{"formula": "huntite-type HoAl3(BO3)4", "case": "zirconium substitutional on holmium, at the defect's most favorable μ limit", "xc": "r2SCAN with HSE06 band edges", "E_form (E_F at midgap) [eV]": 0.46}
{"formula": "Mn3Co4Si", "sg": "I4/mmm", "case": "(101) surface, terminated by a half layer of Mn, with Co, Mn, Co and Si beneath", "xc": "DFT (r2SCAN)", "mean in-plane tensile surface stress [N/m]": 0.5}
{"formula": "Cu2O", "sg": "Pn-3m", "case": "In migration by the interstitial mechanism, cuprite, charge +1", "xc": "hybrid DFT (HSE06)", "migration barrier for 3D diffusion [eV]": 0.43}
{"formula": "RbTi2Br9", "sg": "P2/c", "xc": "r2SCAN+rVV10", "formation energy relative to the convex hull [meV atom⁻¹]": 5, "cohesive energy per atom [eV atom⁻¹]": 3.47, "mass density [g/cm³]": 4.15}
{"formula": "CuAlSnSe4", "sg": "I-4", "case": "Cu vacancy", "xc": "r2SCAN+rVV10 with HSE06 band edges", "acceptor ionization energy (-1/0) [eV]": 0.07, "E_CBM - E(-1/0) [eV]": 1.52}
{"formula": "Li5La5Si4N12", "sg": "P-4b2", "case": "chromium substitutional on lithium, Wyckoff position 2c at (0, 0.5, 0), growth conditions giving the defect its lowest formation energy", "xc": "r2SCAN with HSE06 band edges", "E_form (E_F at midgap) [eV]": 0.62}
{"formula": "BaZnTe2O7", "sg": "Ama2", "case": "Te vacancy, site 4b at 0.25 0.43 0.25", "xc": "DD-RSH-CAM", "E(+1/+2) - E_VBM [eV]": 0.59, "E_CBM - E(+1/+2) [eV]": 4.60, "E(0/+1) - E_VBM [eV]": 2.69, "donor ionization energy (0/+1) [eV]": 2.50}
{"formula": "InTeSe3", "sg": "P2_1/m", "case": "(001) surface, Se-terminated, with Te beneath", "xc": "r2SCAN+rVV10", "surface energy σ [J/m2]": 0.3}